compound	space group	case	method	result
C4O2S4	P21/c	-	HSE06+D3	average electron effective mass 1.78 m_e
TaNb$_{10}$ intermetallic	C2/m, no. 12	+0.5% biaxial strain in the (001) plane	GGA-PBEsol	computed band gap 0.00 eV